Calculated properties

Task: estimate the LDA result for K$_3$RbTl$_4$S$_4$ [P3m1, trigonal].
Answer: directional harmonic mean hole mass ⟨1/m$_h$*⟩⁻¹ 0.938 m_e and mixing energy relative to RbTlS and KTlS in the P3m1 structure 0.673 meV/atom

Task: estimate the TASK result for KTaF6 [R-3m].
Answer: directional harmonic mean hole mass ⟨1/m$_h$*⟩⁻¹ 3.789 m_e

Task: estimate the r²SCAN result for Sn$_5$S$_2$Te$_3$ [Cm, monoclinic].
Answer: directional harmonic mean hole mass ⟨1/m$_h$*⟩⁻¹ 0.095 m_e

Q: What does r²SCAN give for CaPb$_4$Se$_3$S$_2$ [Cm, monoclinic] (remark: doubtful)?
A: The directional harmonic mean hole mass ⟨1/m$_h$*⟩⁻¹ is 0.335 m_e.

Task: estimate the GGA-PBEsol result for Sc$_2$O$_2$S [P$\bar{3}$m1, trigonal].
Answer: directional harmonic mean hole mass ⟨1/m$_h$*⟩⁻¹ 0.678 m_e, VRH shear modulus G 78.52 GPa, Young's modulus (Voigt–Reuss–Hill average) 200.3 GPa, elastic tensor component C$_{11}$ 243.9 GPa and elastic tensor component C$_{12}$ 107.3 GPa

Task: estimate the r²SCAN result for PbSi$_7$C$_8$ [P$\bar{4}$m2, tetragonal] (remark: doubtful).
Answer: directional harmonic mean hole mass ⟨1/m$_h$*⟩⁻¹ 0.798 m_e

Q: What does rVV10 give for Bi$_3$ScS$_3$Te$_3$ [Pm, monoclinic] (remark: doubtful)?
A: The directional harmonic mean hole mass ⟨1/m$_h$*⟩⁻¹ is 0.245 m_e.

Q: What does GGA-PBEsol give for K$_2$HfTeO$_6$ [Fm$\bar{3}$m, cubic] (remark: doubtful)?
A: The directional harmonic mean hole mass ⟨1/m$_h$*⟩⁻¹ is 1.407 m_e.